With BEEF-vdW, we obtain for rhombohedral Ca3Li4O5 (R-3m, #166) a heat of formation of -2.46 eV/atom.

With r2SCAN, we obtain for Si: silicon with 1 C, 1 O and 2 Si added, structure 8dbcda an E_rel (start = 0) of -1.17 eV.

Calculations on hexagonal AlBaPd(10-13) (P6_3/mmc, #194) with r2SCAN yield a surface energy γ of 0.60 J m⁻².

With r2SCAN, we obtain for interstitial H in Tb2YNi2 (C2/m) (remark: 4f moments left out) a single-atom hydrogen binding energy in the host of 0.97 eV, a relaxation volume of one H interstitial of 3.5 Å3 and a M_tot(host cell + one H atom) − M_tot(host cell) of -1.4 μ_B.

Calculations on the (0001) surface of K2Ta3Se6 (P-62m) with PBE yield a surface energy γ of 0.27 J m⁻².

Calculations on TiNbPt8 (P-3m1) with r2SCAN yield a heat of formation of -0.66 eV/atom.

Calculations on SiO2: α-quartz with 2 H added, in charge state +2, structure 267abf with r2SCAN yield an E_rel (start = 0) of -0.89 eV.

With r2SCAN+rVV10, we obtain for hexagonal CuPRa(10-12) (P6_3/mmc, #194) a surface energy γ of 0.71 J m⁻².